First-principles data

1. Ga dopant occupying Si site 1 in layer 1 of an amorphous Ti0.50(Si,Ge)0.50 contact to Si0.5Ge0.5 (2 Ge and 2 Si nearest neighbors, sample 13): PET-MAD (a learned potential, unrelaxed) E_seg relative to the bulk 0.113 eV
2. carbon impurity in a cavity of the amorphous Ti0.50Si0.50 overlayer at its contact with the silicon substrate (site 1, neighbouring 2 Ti and 2 Si, sample 7): PET-MAD (a learned potential, unrelaxed) E_seg relative to the bulk -0.881 eV
3. S in a void of the film (site 1, with 2 Ti, 3 Ge and 2 Si as neighbours) at a contact of amorphous Ti0.62(Si,Ge)0.38 on Si0.5Ge0.5, sample 3: PET-MAD (a learned potential, unrelaxed) E_seg relative to the bulk 0.749 eV
4. a-Ni0.50Si0.50/Si (contact sample 3, dopant: Sb_Si, plane 3, site 1, NN: 4 Si): HSE06 (VASP, unrelaxed) E_seg relative to the bulk -0.671 eV, change in electron Schottky barrier height -1.04 eV
5. Sb dopant occupying Si site 1 in layer 4 of an amorphous Ti0.33(Si,Ge)0.67 contact to Si0.5Ge0.5 (1 Ge and 3 Si nearest neighbors, sample 4): r²SCAN (VASP, relaxed) E_seg relative to the bulk -0.302 eV, change in electron Schottky barrier height -0.571 eV, change in volume relative to the undoped structure 8.32 Å³
6. Ga for Si in plane 3 (site 1, with 4 Si as neighbours) at a contact of amorphous Ti0.50Si0.50 on Si, sample 7: r²SCAN (VASP, relaxed, k points: 4) E_seg relative to the bulk -0.827 eV, change in electron Schottky barrier height 0.402 eV, change in volume relative to the undoped structure 2.01 Å³
7. Se_Si in the film at the a-Ti0.50Si0.50/Si interface (wide sample 5, site 14, coordination: 5 Ti, 3 Si): PET-MAD (a learned potential, unrelaxed) E_seg relative to the bulk -1.15 eV
8. C substituting for Ge on the film side of the interface between Si0.5Ge0.5 and amorphous Ti0.50(Si,Ge)0.50 (sample 17, site 1, coordinated by 3 Ge and 1 Si): HSE06 + SOC E_seg relative to the bulk 0.277 eV, change in electron Schottky barrier height -0.136 eV
9. indium replacing silicon at site 4 (surrounded by 1 Ti and 4 Si) in atomic plane 4 of sample 11 of an amorphous Ti0.50Si0.50 contact on silicon: PET-MAD (a learned potential, unrelaxed) E_seg relative to the bulk -0.381 eV
10. B_Ge at the a-Ti0.50(Si,Ge)0.50/Si0.5Ge0.5 contact (plane 4, site 3, 1 Ge + 3 Si neighbours, sample 2): r²SCAN (VASP, relaxed) E_seg relative to the bulk -0.449 eV, change in electron Schottky barrier height 0.655 eV, change in volume relative to the undoped structure -13.8 Å³
11. P dopant occupying Si site 1 in layer 2 of an amorphous Ti0.50(Si,Ge)0.50 contact to Si0.5Ge0.5 (2 Ge and 2 Si nearest neighbors, sample 15): r²SCAN (VASP, relaxed) E_seg relative to the bulk -0.931 eV, change in electron Schottky barrier height -0.401 eV, change in volume relative to the undoped structure 0.0874 Å³
12. a-Ti0.50Ge0.50/Ge (contact sample 1, dopant: As_Ge, plane 2, site 2, NN: 4 Ge): HSE06 + SOC E_seg relative to the bulk -0.676 eV, change in electron Schottky barrier height -0.226 eV
13. a-Ti0.50Si0.50/Si (contact sample 26, dopant: B_Si, plane 4, site 1, NN: 4 Si): r²SCAN (VASP, relaxed) E_seg relative to the bulk -0.759 eV, change in electron Schottky barrier height 0.537 eV, change in volume relative to the undoped structure -11.7 Å³
14. indium replacing silicon at site 2 (surrounded by 1 Hf and 4 Si) in atomic plane 2 of sample 3 of an amorphous Hf0.50Si0.50 contact on silicon: HSE06 + SOC E_seg relative to the bulk -1.57 eV, change in electron Schottky barrier height 0.341 eV
15. In for Ge in the film (site 7, with 7 Ti and 1 Ge as neighbours) at a contact of amorphous Ti0.50Ge0.50 on Ge, sample 1: PET-MAD (a learned potential, unrelaxed) E_seg relative to the bulk 0.862 eV
16. arsenic impurity in a cavity of the amorphous Ti0.33Si0.67 overlayer at its contact with the silicon substrate (site 1, neighbouring 1 Ti and 6 Si, sample 2): PET-MAD (a learned potential, unrelaxed) E_seg relative to the bulk 0.972 eV
17. tin replacing silicon at site 4 (surrounded by 2 Ti and 4 Si) in atomic plane 2 of sample 9 of an amorphous Ti0.50Si0.50 contact on silicon: r²SCAN (VASP, relaxed) E_seg relative to the bulk -0.595 eV, change in electron Schottky barrier height 0.130 eV, change in volume relative to the undoped structure 7.26 Å³
18. phosphorus dopant replacing silicon at site 7 of atomic plane 4 (coordinated by 4 Si) at the interface between silicon and amorphous Ti0.50Si0.50, wide sample 5: PET-MAD (a learned potential, unrelaxed) E_seg relative to the bulk -0.022 eV
19. antimony replacing silicon at site 4 (surrounded by 2 Ti and 3 Si) in atomic plane 2 of sample 23 of an amorphous Ti0.50Si0.50 contact on silicon: r²SCAN (our DFT code, unrelaxed) E_seg relative to the bulk -1.72 eV, change in electron Schottky barrier height -0.252 eV
20. Al_Ge substitutional defect with 1 Ti, 1 Ge and 3 Si nearest neighbors at site 4 in plane 3 of Si0.5Ge0.5/a-Ti0.33(Si,Ge)0.67 interface sample 4: HSE06 + SOC E_seg relative to the bulk -0.757 eV, change in electron Schottky barrier height 0.501 eV
21. In dopant occupying Si site 1 in layer 5 of an amorphous Ni0.50(Si,Ge)0.50 contact to Si0.5Ge0.5 (1 Ge and 3 Si nearest neighbors, sample 4): r²SCAN (VASP, relaxed, spin orbit: False) E_seg relative to the bulk -0.0496 eV, change in electron Schottky barrier height 0.644 eV, change in volume relative to the undoped structure 6.55 Å³
22. a-Pt0.50Si0.50/Si (contact sample 2, dopant: P_Si, plane 2, site 4, NN: 4 Si): HSE06 (our DFT code, unrelaxed) E_seg relative to the bulk -0.925 eV, change in electron Schottky barrier height -0.520 eV
23. wide sample 3 of the a-Ti0.50(Si,Ge)0.50/Si0.5Ge0.5 contact stack with As in place of Si in the film (site 7, coordination shell of 7 Ti, 2 Ge and 1 Si): PET-MAD (a learned potential, unrelaxed) E_seg relative to the bulk -0.492 eV
24. wide sample 1 of the a-Ti0.50(Si,Ge)0.50/Si0.5Ge0.5 contact stack with Se in place of Si in the film (site 2, coordination shell of 2 Ti, 1 Ge and 2 Si): r²SCAN (VASP, relaxed) E_seg relative to the bulk -2.27 eV, change in electron Schottky barrier height -0.0976 eV, change in volume relative to the undoped structure 0.833 Å³